Computed values

compound; symmetry; system; functional; electron work function [eV]
Al2CuAg2(0 1 0); No. 44; 3.8 Å thick film; DFT-HSE06; 4.05